First-principles data

La7Rh3 (P63mc), r2SCAN structure / r²SCAN + Boltzmann transport with a constant mean free path (remark: this method missed its lab check; the bands' parts of the mean Hall coefficient nearly cancel, so unequal scattering could change even its sign) / Hall carrier concentration n_H at 295 K (from the magnitude of the mean R_H): 3.51 ×10²² cm⁻³ / Hall mobility at 295 K divided by the mean free path in nm: 0.622 cm²/Vs
RbHg2 (Imma), r2SCAN structure, axes a < b < c / HSE06 + Boltzmann transport with a constant mean free path (remark: the same calculation in r2SCAN missed its lab check) / Hall carrier concentration n_H at 295 K (from the magnitude of the mean R_H): 3.03 ×10²² cm⁻³ / Hall mobility at 295 K divided by the mean free path in nm: 0.945 cm²/Vs
Ti2TlC (P63/mmc), r2SCAN structure / PBEsol + Boltzmann transport with a constant mean free path (remark: the same calculation in r2SCAN missed its lab check; so anisotropic that a polycrystal's value can lie far from the mean) / Hall carrier concentration n_H at 295 K (from the magnitude of the mean R_H): 1.76 ×10²² cm⁻³ / Hall mobility at 295 K divided by the mean free path in nm: 1.73 cm²/Vs
Ir2Si (Pnma), r2SCAN structure, axes b < a < c / r²SCAN + Boltzmann transport with a constant mean free path (remark: this method missed its lab check; the bands' parts of the mean Hall coefficient nearly cancel, so unequal scattering could change even its sign) / Hall carrier concentration n_H at 295 K (from the magnitude of the mean R_H): 22.4 ×10²² cm⁻³ / Hall mobility at 295 K divided by the mean free path in nm: 0.160 cm²/Vs
Hf3Te2 (I4/mmm), r2SCAN structure / PBEsol + Boltzmann transport with a constant mean free path (remark: the same calculation in r2SCAN missed its lab check; without dispersion, so weakly bound layers or chains may lie too far apart; so anisotropic that a polycrystal's value can lie far from the mean) / Hall carrier concentration n_H at 295 K (from the magnitude of the mean R_H): 2.64 ×10²² cm⁻³ / Hall mobility at 295 K divided by the mean free path in nm: 0.867 cm²/Vs
Pd5Pb3 (C2/c), r2SCAN structure, axes c < b < a / HSE06 + Boltzmann transport with a constant mean free path (remark: the same calculation in r2SCAN missed its lab check) / Hall carrier concentration n_H at 295 K (from the magnitude of the mean R_H): 17.9 ×10²² cm⁻³ / Hall mobility at 295 K divided by the mean free path in nm: 0.196 cm²/Vs
BaCu2As2 (I4/mmm), r2SCAN structure / PBEsol + Boltzmann transport with a constant mean free path (remark: the same calculation in r2SCAN missed its lab check) / Hall carrier concentration n_H at 295 K (from the magnitude of the mean R_H): 7.24 ×10²² cm⁻³ / Hall mobility at 295 K divided by the mean free path in nm: 0.592 cm²/Vs
YGa6 (P4/nbm), r2SCAN structure / HSE06 + Boltzmann transport with a constant mean free path (remark: the same calculation in r2SCAN missed its lab check; so anisotropic that a polycrystal's value can lie far from the mean) / Hall carrier concentration n_H at 295 K (from the magnitude of the mean R_H): 1.91 ×10²² cm⁻³ / Hall mobility at 295 K divided by the mean free path in nm: 1.25 cm²/Vs
YMgZn (P-62m), r2SCAN structure / HSE06 + Boltzmann transport with a constant mean free path (remark: the same calculation in r2SCAN missed its lab check; so anisotropic that a polycrystal's value can lie far from the mean) / Hall carrier concentration n_H at 295 K (from the magnitude of the mean R_H): 1.69 ×10²² cm⁻³ / Hall mobility at 295 K divided by the mean free path in nm: 2.24 cm²/Vs
Zr2SnC MAX phase, r2SCAN structure / r²SCAN + Boltzmann transport with a constant mean free path (remark: this method missed its lab check) / Hall carrier concentration n_H at 295 K (from the magnitude of the mean R_H): 3.57 ×10²² cm⁻³ / Hall mobility at 295 K divided by the mean free path in nm: 1.19 cm²/Vs
Ag5Pb2O6 (P-31m), r2SCAN structure / HSE06 + Boltzmann transport with a constant mean free path (remark: the same calculation in r2SCAN missed its lab check) / Hall carrier concentration n_H at 295 K (from the magnitude of the mean R_H): 0.696 ×10²² cm⁻³ / Hall mobility at 295 K divided by the mean free path in nm: 1.79 cm²/Vs
PdBe5 (F-43m), r2SCAN structure / HSE06 + Boltzmann transport with a constant mean free path (remark: the same calculation in r2SCAN missed its lab check) / Hall carrier concentration n_H at 295 K (from the magnitude of the mean R_H): 0.722 ×10²² cm⁻³ / Hall mobility at 295 K divided by the mean free path in nm: 3.34 cm²/Vs
Li2CuSn (F-43m), r2SCAN structure / HSE06 + Boltzmann transport with a constant mean free path (remark: the same calculation in r2SCAN missed its lab check) / Hall carrier concentration n_H at 295 K (from the magnitude of the mean R_H): 2.89 ×10²² cm⁻³ / Hall mobility at 295 K divided by the mean free path in nm: 1.93 cm²/Vs
Zr2PdH2 (I4/mmm), r2SCAN structure / PBEsol + Boltzmann transport with a constant mean free path (remark: the same calculation in r2SCAN missed its lab check) / Hall carrier concentration n_H at 295 K (from the magnitude of the mean R_H): 7.62 ×10²² cm⁻³ / Hall mobility at 295 K divided by the mean free path in nm: 0.888 cm²/Vs
ScPtIn (P-62m), r2SCAN structure / r²SCAN+SOC + Boltzmann transport with a constant mean free path (remark: the same calculation in r2SCAN missed its lab check; so anisotropic that a polycrystal's value can lie far from the mean) / Hall carrier concentration n_H at 295 K (from the magnitude of the mean R_H): 1.26 ×10²² cm⁻³ / Hall mobility at 295 K divided by the mean free path in nm: 2.78 cm²/Vs
theta-CuGa2, r2SCAN structure / r²SCAN + Boltzmann transport with a constant mean free path (remark: this method missed its lab check; the bands' parts of the mean Hall coefficient nearly cancel, so unequal scattering could change even its sign) / Hall carrier concentration n_H at 295 K (from the magnitude of the mean R_H): 53.2 ×10²² cm⁻³ / Hall mobility at 295 K divided by the mean free path in nm: 0.117 cm²/Vs
LuPd2Si2 (I4/mmm), r2SCAN structure / r²SCAN + Boltzmann transport with a constant mean free path (remark: this method missed its lab check; the bands' parts of the mean Hall coefficient nearly cancel, so unequal scattering could change even its sign) / Hall carrier concentration n_H at 295 K (from the magnitude of the mean R_H): 10.5 ×10²² cm⁻³ / Hall mobility at 295 K divided by the mean free path in nm: 0.542 cm²/Vs
Ca5Pt3 (I4/mcm), r2SCAN structure / LAK + Boltzmann transport with a constant mean free path (remark: the same calculation in r2SCAN missed its lab check) / Hall carrier concentration n_H at 295 K (from the magnitude of the mean R_H): 4.90 ×10²² cm⁻³ / Hall mobility at 295 K divided by the mean free path in nm: 0.373 cm²/Vs
Ba5Ga5Sn (P-6m2), r2SCAN structure / HSE06 + Boltzmann transport with a constant mean free path (remark: the same calculation in r2SCAN missed its lab check; may not be converged) / Hall carrier concentration n_H at 295 K (from the magnitude of the mean R_H): 0.679 ×10²² cm⁻³ / Hall mobility at 295 K divided by the mean free path in nm: 2.42 cm²/Vs
Ni8Bi8SI (P4), r2SCAN structure / HSE06 + Boltzmann transport with a constant mean free path (remark: the same calculation in r2SCAN missed its lab check; so anisotropic that a polycrystal's value can lie far from the mean) / Hall carrier concentration n_H at 295 K (from the magnitude of the mean R_H): 2.29 ×10²² cm⁻³ / Hall mobility at 295 K divided by the mean free path in nm: 0.952 cm²/Vs
RbCu4S3 (P4/mmm), r2SCAN structure / r²SCAN+SOC + Boltzmann transport with a constant mean free path (remark: the same calculation in r2SCAN missed its lab check; so anisotropic that a polycrystal's value can lie far from the mean) / Hall carrier concentration n_H at 295 K (from the magnitude of the mean R_H): 0.624 ×10²² cm⁻³ / Hall mobility at 295 K divided by the mean free path in nm: 3.32 cm²/Vs
YPtSn (Pnma), r2SCAN structure, axes b < a < c / r²SCAN + Boltzmann transport with a constant mean free path (remark: this method missed its lab check; so anisotropic that a polycrystal's value can lie far from the mean) / Hall carrier concentration n_H at 295 K (from the magnitude of the mean R_H): 2.77 ×10²² cm⁻³ / Hall mobility at 295 K divided by the mean free path in nm: 1.19 cm²/Vs
tetragonal V5Si3, r2SCAN structure / HSE06 + Boltzmann transport with a constant mean free path (remark: the same calculation in r2SCAN missed its lab check; the mean Hall coefficient's sign depends on the scattering that is assumed) / Hall carrier concentration n_H at 295 K (from the magnitude of the mean R_H): 1.22 ×10²² cm⁻³ / Hall mobility at 295 K divided by the mean free path in nm: 1.55 cm²/Vs
PtIn2 (Fm-3m), r2SCAN structure / LAK + Boltzmann transport with a constant mean free path (remark: the same calculation in r2SCAN missed its lab check) / Hall carrier concentration n_H at 295 K (from the magnitude of the mean R_H): 9.56 ×10²² cm⁻³ / Hall mobility at 295 K divided by the mean free path in nm: 0.682 cm²/Vs
Y2Ni3Si5 (Ibam), r2SCAN structure, axes c < a < b / r²SCAN+SOC + Boltzmann transport with a constant mean free path (remark: the same calculation in r2SCAN missed its lab check) / Hall carrier concentration n_H at 295 K (from the magnitude of the mean R_H): 0.699 ×10²² cm⁻³ / Hall mobility at 295 K divided by the mean free path in nm: 3.72 cm²/Vs
YPdZn (Pnma), r2SCAN structure, axes b < a < c / r²SCAN + Boltzmann transport with a constant mean free path (remark: this method missed its lab check; so anisotropic that a polycrystal's value can lie far from the mean) / Hall carrier concentration n_H at 295 K (from the magnitude of the mean R_H): 2.99 ×10²² cm⁻³ / Hall mobility at 295 K divided by the mean free path in nm: 1.30 cm²/Vs
Ni3ZnB2 (C2/m), r2SCAN structure, axes b < c < a / LAK + Boltzmann transport with a constant mean free path (remark: the same calculation in r2SCAN missed its lab check) / Hall carrier concentration n_H at 295 K (from the magnitude of the mean R_H): 23.9 ×10²² cm⁻³ / Hall mobility at 295 K divided by the mean free path in nm: 0.176 cm²/Vs
LuNi (Pnma), r2SCAN structure, axes b < c < a / PBEsol + Boltzmann transport with a constant mean free path (remark: the same calculation in r2SCAN missed its lab check; so anisotropic that a polycrystal's value can lie far from the mean) / Hall carrier concentration n_H at 295 K (from the magnitude of the mean R_H): 14.1 ×10²² cm⁻³ / Hall mobility at 295 K divided by the mean free path in nm: 0.325 cm²/Vs
tetragonal Ta5Si3, r2SCAN structure / HSE06 + Boltzmann transport with a constant mean free path (remark: the same calculation in r2SCAN missed its lab check) / Hall carrier concentration n_H at 295 K (from the magnitude of the mean R_H): 1.36 ×10²² cm⁻³ / Hall mobility at 295 K divided by the mean free path in nm: 2.65 cm²/Vs
BaPtGe3 (I4mm), r2SCAN structure / PBEsol + Boltzmann transport with a constant mean free path (remark: the same calculation in r2SCAN missed its lab check) / Hall carrier concentration n_H at 295 K (from the magnitude of the mean R_H): 4.03 ×10²² cm⁻³ / Hall mobility at 295 K divided by the mean free path in nm: 0.857 cm²/Vs
α-Zr, r2SCAN structure / PBEsol + Boltzmann transport with a constant mean free path (remark: the same calculation in r2SCAN missed its lab check) / Hall carrier concentration n_H at 295 K (from the magnitude of the mean R_H): 3.30 ×10²² cm⁻³ / Hall mobility at 295 K divided by the mean free path in nm: 1.40 cm²/Vs
Ag2BiO3 (Pnna), r2SCAN structure, axes a < b < c / HSE06 + Boltzmann transport with a constant mean free path (remark: the same calculation in r2SCAN missed its lab check; its Fermi surface is small, so slight doping could change this greatly; so anisotropic that a polycrystal's value can lie far from the mean) / Hall carrier concentration n_H at 295 K (from the magnitude of the mean R_H): 0.0317 ×10²² cm⁻³ / Hall mobility at 295 K divided by the mean free path in nm: 8.46 cm²/Vs